First-principles data

| Compound | Symmetry | Case | Method | Remark | Result |
|---|---|---|---|---|---|
| CrTi2ZrN4 | R3m | (11-20) surface, 6.1 Å film | HSE | - | calculated VBM–CBM gap 0.00 eV |
| V2W | C2/m | - | SevenNet-l3i5 (machine-learned potential) | - | arithmetic mean of the Voigt and Reuss shear moduli 64.42 GPa; E_Hill 178.8 GPa; ν_H 0.388; aggregate compressional wave velocity V_P 5.638 km s⁻¹; polycrystalline shear wave velocity 2.411 km s⁻¹; Debye temperature derived from elastic moduli 334.4 K |
| Sr2Zn5Sn3 | #99 | neutral V_Sn (site 2 of 3), supercell size: 30 atoms | LDA | - | density of states N(E) averaged over approximately E_F ± 0.4 eV 0.342 states/eV per atom |
| InGa2Al3Sb6 | #8 | Ge_Ga (site 2 of 2), 1/6 substitution | PBEsol+D3(BJ) | doubtful: it includes the strain energy of another functional's geometry | substitution energy E_sub 0.79 eV |